Simulation summary

cubic CaScRh4 intermetallic (F-43m) by DFT-r2SCAN -> real relative permittivity (n² − k²) at 633 nm -16, imaginary part of the relative permittivity at 633 nm 26